Calculations on HfGeSi2O8 (No. 119) with HSE06@PBE yield a calculated minimum vertical band gap of 3.268 eV.
With TPSS, we obtain for HfSiC2 (No. 186) a hole effective mass (harmonic mean over directions) of 0.433 m₀.
With PBEsol, we obtain for BiAg2 (No. 166) (keeping the Ag2In lattice) an average nearest-neighbor distance ⟨d_NN⟩ of 2.820 Å and an average Bi-site bond length (12 nearest neighbors) of 3.030 Å.
With PBE+U, we obtain for MnTl2O4 (Fd-3m) an enthalpy of formation of -1.32 eV atom⁻¹.
Measurements on BeS (F-43m) find a formation enthalpy of -238 kJ/mol (298 K). Calculations on zinc-blende beryllium sulphide with PBE yield an enthalpy of formation of -1.06 eV atom⁻¹.
With r²SCAN, we obtain for HgMn (No. 123) (keeping the PdHg lattice) an aggregate compressional wave velocity V_P of 3.499 km s⁻¹, a polycrystalline transverse sound velocity of 1.672 km s⁻¹ and a Debye temperature from elastic constants of 215.0 K.
With PBEsol, we obtain for Sn2HfTiO6 (Amm2) (+2.4% uniaxial strain along [001]) a longest O–X distance (X = first-shell neighbor) of 2.201 Å and an average Poisson strain of -0.485 %.
Calculations on CdI2-type platinum(IV) selenide with vdW-DF-cx yield a DOS near E_F (about ±0.2 eV) of 0.232 states/eV per atom.
Calculations on NbMoSe4 (Cm) with LDA yield a DOS near E_F (about ±0.2 eV) of 0.600 states/eV per atom.
With PBE, we obtain for galena (PbS) (Fm-3m) (+1.5% uniaxial strain along [001], other dimensions held) an E(ε) − E(0) of 2.265 meV/atom and a uniaxial stress σ (positive in tension) of 1.717 GPa.
With PBE, we obtain for L11 CuPt (R-3m) (on the lattice of RhPt) a DOS near E_F (about ±0.2 eV) of 0.448 states/eV per atom and a Fermi-surface average of v_F of 7.254 10⁵ m/s.
Calculations on SnGeN2 (No. 46) with PW91 yield a calculated bandgap of 0.69 eV.
With PET-OMat-S (machine-learned potential), we obtain for ZnCd2MgS4 (No. 6) (-1.2% (001) biaxial strain) an E(ε) − E(0) of 1.797 meV/atom and an average in-plane stress (σ_xx + σ_yy)/2 (tensile > 0) of -1.024 GPa.
Calculations on HfAl2MgO6 (No. 155) with PBE0@PBE yield a calculated minimum vertical band gap of 6.198 eV.
Experiment gives ZnAg (β-brass (B2), Pm-3m) a formation enthalpy of -0.0325 eV/atom (298 K). With MACE-MPA-0 (machine-learned potential), we obtain for ZnAg (No. 123) (P4/mmm starting geometry) (remark: doubtful) an enthalpy of formation of -0.05 eV atom⁻¹.
With B3LYP, we obtain for TeMoO6 (No. 11) a calculated bandgap of 1.35 eV.